Simulation summary

* SbTe3 in Cmcm, #63, (130) facet: r2SCAN+D4 (remark: perhaps lowered by a distortion) surface energy σ 0.12 J/m^2
* ThSr6O8 in Fm-3m, #225: DFT-r2SCAN modulus of rigidity (G) 50 GPa, tensile modulus 125 GPa
* CaLa2Ga6 in P6/mmm, (30-32) surface: DFT-r2SCAN surface energy σ 1.10 J/m^2
* Cu4Ac3Ge4 in Immm, #71: DFT-r2SCAN ΔHf -0.53 eV per atom
* NbO5P in Pna21, #33, (100) facet: DFT-r2SCAN surface energy σ 1.03 J/m^2
* Bi3Gd13O24 in Pm, #6, (001) facet: DFT-r2SCAN surface energy σ 0.66 J/m^2
* YLa7O12 in C2/c, #15, (110) facet: DFT-r2SCAN surface energy σ 0.92 J/m^2
* Ba2(SO4)2·H2O in P3121: derived from a search for surface states (r2SCAN) (remark: may differ on a face or cut of like energy) fraction of the bulk semilocal band gap retained at the surface 90 %
* AgTaO3 in C2/m, (001) surface: DFT-r2SCAN surface energy σ 0.65 J/m^2
* ReMoN in P63mc, #186: DFT-r2SCAN V/N 11.7 A^3/atom
* Ga13Cu2Ni4Co18Fe10Nb in Pm, #6: DFT-r2SCAN modulus of rigidity (G) 87 GPa, tensile modulus 224 GPa
* Zr2O3(TeO3) in P21: DFT-r2SCAN bulk modulus B 81 GPa